DFT results

Task: estimate the HSE06@PBE result for spinel ZnGa2O4 (Fd-3m) (+3.6% uniaxial strain along [111]).
Answer: calculated Eg (direct) 4.139 eV

Task: estimate the HSE06 result for zinc blende CdSe (at 8 GPa).
Answer: calculated Eg (direct) 1.526 eV
As measured, CdSe (sphalerite, F-43m) at ambient pressure has a band gap of 1.7 eV (300 K, direct).

Task: estimate the RPBE result for MgSnP₂ (I4̄2d).
Answer: calculated Eg (direct) 1.298 eV

Q: What does r2SCAN+D4 give for In2GaN3 (Cm) (+2.4% uniaxial strain along [001], other dimensions held)?
A: The calculated Eg (direct) is 0.223 eV.